Within HSE06, ordered Zr$_{0.5}$Ti$_{0.5}$O$_{2}$ in P2$_{1}$/m (4/4 superlattice) is found to have a mean Ti–neighbor distance (6 nearest neighbors) of 1.985 Å and a mean Zr–neighbor distance (6 nearest neighbors) of 2.085 Å.
Within SevenNet-l3i5 (machine-learned potential), NaLiTi2S4 in P2/m (1 + 1 superlattice) is found to have a mean atomic volume of 17.4 Å³ per atom.
Within CAM-B3LYP, lanthanum orthotantalate (LaTaO$_{4}$) in P2/c is found to have a calculated bandgap of 8.75 eV.
Li$_{2}$Nb$_{2}$FeRuPb$_{2}$ in P$\bar{4}$m2 (1/1 superlattice) was studied in SevenNet-0+D3(BJ) (machine-learned potential), where its mean atomic volume equals 15.4 Å³ per atom.
Within SevenNet-l3i5 (machine-learned potential), NaLiTa2O6 in R3 (1 + 1 superlattice) is found to have a bulk modulus B$_{0}$ of 104 GPa.
Within r2SCAN+rVV10, SnZnTe$_{2}$ in P6$_{3}$mc is found to have a calculated bandgap of 0.31 eV.
Mg$_{2}$Cd$_{2}$CoCu$_{3}$ in P4mm (1/1 superlattice) was studied in PET-OMat-S (machine-learned potential), where its bulk modulus B$_{0}$ equals 81 GPa.
Within PBEsol, ordered In$_{2}$Se$_{0.5}$S$_{0.5}$ in R3m (1/1 superlattice) is found to have a D(E) averaged from about 0.4 eV below to about 0.4 eV above E$_{F}$ of 0.335 states/eV per atom.
Within r2SCAN-L, Ni$_{2}$GaSnAl in P2/m (1/1 superlattice) is found to have a D(E) averaged from about 0.4 eV below to about 0.4 eV above E$_{F}$ of 0.254 states/eV per atom.
NbVTe4 in P-3m1 (3 + 3 superlattice) was studied in PBEsol+DMFT, where its maximum long-time d-shell magnetic moment in the paramagnetic phase equals 1.107 Bohr magnetons, its largest instantaneous d-shell magnetic moment equals 2.182 Bohr magnetons and its quasiparticle mass renormalization equals 1.710.
Within SCAN, HfInN$_{2}$ in P4/mmm (1/1 superlattice) is found to have a D(E) averaged from about 0.4 eV below to about 0.4 eV above E$_{F}$ of 0.261 states/eV per atom.
Within r²SCAN, ordered Cd$_{0.5}$Zn$_{0.25}$Hg$_{0.25}$S in Pm (1/1 superlattice) is found to have an electron band mass of 0.12 m_0.
Within r²SCAN, In2Se2TeS in Cm (1 + 1 superlattice) is found to have a density of 5.428 g cm⁻³, an average nearest-neighbor distance ⟨d$_{NN}$⟩ of 2.559 Å, an a-axis lattice constant of 14.30 Å, a lattice parameter b of 3.959 Å, a unit-cell parameter c of 6.017 Å and a conventional unit-cell parameter β of 100.6 degrees.
Hf$_{2}$Ti$_{2}$In in Pmmm (1/1 superlattice) was studied in r²SCAN, where its formation energy from the elements equals -0.09 eV per atom.
Within r²SCAN, ordered ZnSe$_{0.5}$S$_{0.5}$ in P$\bar{4}$m2 (4/4 superlattice) is found to have an electron band mass of 0.16 m_0.
Within PBEsol, CrTi$_{2}$HfC$_{4}$ in Cm is found to have a density of 7.731 g cm⁻³, an average nearest-neighbor distance ⟨d$_{NN}$⟩ of 2.107 Å, an a-axis lattice constant of 10.09 Å, a lattice parameter b of 3.062 Å, a unit-cell parameter c of 5.280 Å and a conventional unit-cell parameter β of 99.71 degrees.